KInPuCl₅ (P1̄)
functional: r2SCAN+U
electrons per atom (filled shells, K 3p): 6.0
band centre from the valence band top (filled shells, K 3p): -12.80 eV
electrons per atom (filled shells, In 5s): 1.9
band centre from the valence band top (filled shells, In 5s): -2.18 eV
electrons per atom (filled shells, In 5p): 0.7
electrons per atom (filled shells, Pu 6d): 1.8